{"formula": "hexagonal titanium", "sg": "P63/mmc", "case": "Ni_Ti at the (0001) I2 stacking fault", "xc": "r2SCAN", "remark": "this method probably overstates the magnetism", "magnetic moment of Ni at the site nearest the fault plane [μB]": 0.02}